Calculated properties

Compound, Symmetry, System, Functional, Electronic DOS in a window of about ±0.2 eV centered on the Fermi energy [states/eV per atom], Strain energy per atom [meV/atom], "Average in-plane normal stress (+ tensile, − compressive) [GPa]"
β-Ti3Au, Pm-3n, +1.6% biaxial strain in the (001) plane, vdW-DF-C09, 1.002, 7.458, 4.569